compound & case & method & remark & result \\
\hline
cassiterite (SnO$_{2}$) & Sb$_\text{Sn}$, charge +1, atom: Sn with 6 O at 2.05 to 2.11 Å, 3.2 Å from the defect & DFT (r2SCAN) & - & net Bader charge on Sn in the ground state 2.58 e; shift in the QTAIM atomic charge of Sn from its value in the defect-free crystal 0.00 e \\
single Sn atom on freestanding monolayer h-BN with a tetravacancy (one N and its three nearest neighbours missing) & at its landing site & r²SCAN+rVV10 & - & net Bader charge of Sn 1.68 e; Hirshfeld moment on Sn 0.01 μ_B; total spin magnetic moment 0 μ_B; shortest Sn–N interatomic distance 2.05 angstrom \\
Sn_Ti in a-TiSi & unweighted average over sites & DFT (r2SCAN) & a learned potential made the glass & net Bader charge of Sn -0.16 e; Bader volume of Sn 21.0 Å3; on-site magnetic moment of Sn 0.0 μ_B; nearest-neighbor distance of Sn 2.67 angstrom \\
non-crystalline SiO$_{2}$ carrying 4.1 OH per nm² of surface & Sn atom (in C4H12N2Sn; bonded to 2 N, and to 2 O of the surface) of the adsorbed product of the step O-H* + O-Sn(NMe2)3* → (O)2Sn(NMe2)2* + HNMe2 (earlier: Sn(NMe2)4 binds at O-H and loses NMe2 as HNMe2), θ = 0.69 nm⁻² & r²SCAN on r²SCAN+rVV10 geometries & one small patch, and a learned potential made the glass; the surface is metastable, as it has a lower form; the product may have lower forms & net Bader charge of the tin atom in the ground state 2.23 e; QTAIM charge of Sn in the presence of the core hole, including the hole's charge 2.46 e; adsorbate's uptake of Bader electrons in response to core ionisation (overstates the charge transfer) 0.28 \\